Simulation summary

| Compound | Space group | System | Functional | Remark | Result |
|---|---|---|---|---|---|
| Ba2IBr3 | P-4m2 | - | r2SCAN | - | volume 40.9 Å³ per atom |
| N1 Zr2 | P42/mnm, No. 136 | - | rev-vdW-DF2 | without LO-TO splitting | highest zone-center phonon 550 cm⁻¹ |
| Mg3ZnO4 | Pm-3m | +2% biaxial strain in the (001) plane | PET-MAD-S 1.6 (machine-learned potential) | - | volume 9.6 Å³ per atom |
| Ga6N2P3As | P3m1 | +1% biaxial strain in the (0001) plane | PBEsol | - | density of states within about 0.4 eV of the Fermi level 0.064 states/eV per atom; energy relative to the unstrained cell 2.093 meV/atom; mean in-plane stress, positive in tension 1.913 GPa |
| AgNi2VS4 | P-42m | - | PBEsol | - | volume 19.6 Å³ per atom |
| YNiCuSi2 | I-4m2 | - | HSE06 | - | density of states within about 0.2 eV of the Fermi level 0.290 states/eV per atom |
| 1T-TaSe2 | - | +0.8% strain applied along the [11-20] axis | rVV10 | - | density of states within about 0.2 eV of the Fermi level 0.568 states/eV per atom; mean Fermi velocity 4.822 10⁵ m/s; energy relative to the unstrained cell 0.573 meV/atom; uniaxial stress, positive in tension 0.914 GPa |
| In5P4Sb | Cm | - | N12 | - | formation energy -0.13 eV per atom |